Computed values

We ran DFT-r2SCAN on YLa<sub>14</sub>Ba (#38) and found that its E<sub>f</sub> is 0.04 eV/atom. When C<sub>10</sub>H<sub>8</sub>BrN (#14) is calculated with r2SCAN+rVV10, the E<sub>f</sub> is -0.01 eV/atom. When Zn<sub>2</sub>Au<sub>2</sub>Ag (#127) is calculated with DFT-r2SCAN, the E<sub>f</sub> is -0.17 eV/atom. We ran DFT-r2SCAN on GaIrNiFe (#216) and found that its E<sub>f</sub> is -0.29 eV/atom. We ran DFT-r2SCAN on InPd<sub>5</sub>Se (#123) and found that its E<sub>f</sub> is -0.41 eV/atom. When GaNbHf<sub>2</sub> (#123) is calculated with DFT-r2SCAN, the E<sub>f</sub> is -0.27 eV/atom. We ran r2SCAN+rVV10 on ZnAg<sub>2</sub>Br<sub>2</sub>Cl<sub>2</sub> (#31) and found that its E<sub>f</sub> is -0.81 eV/atom. We ran DFT-r2SCAN on PdLiKF<sub>6</sub> (#149) and found that its E<sub>f</sub> is -2.30 eV/atom.